Calculated properties

Sb<sub>4</sub>AlNAs<sub>4</sub> (space group I-4, tetragonal); PBEsol; elastic constant C<sub>33</sub> 90.95 GPa; elastic constant C<sub>44</sub> 10.60 GPa; Poisson's ratio (Voigt–Reuss–Hill average) 0.371; polycrystalline longitudinal elastic wave velocity v<sub>l</sub> 3.299 km s⁻¹; transverse sound velocity v<sub>t</sub> of the polycrystalline aggregate 1.496 km s⁻¹; θ<sub>D</sub> from the mean sound velocity 175.0 K
lanthanum ruthenium nickel phosphide LaRuNiP<sub>2</sub> (space group I-4m2, tetragonal); HSE06; elastic constant C<sub>33</sub> 162.4 GPa; elastic constant C<sub>44</sub> 37.12 GPa; Poisson's ratio (Voigt–Reuss–Hill average) 0.322; polycrystalline longitudinal elastic wave velocity v<sub>l</sub> 5.332 km s⁻¹; transverse sound velocity v<sub>t</sub> of the polycrystalline aggregate 2.732 km s⁻¹; θ<sub>D</sub> from the mean sound velocity 356.5 K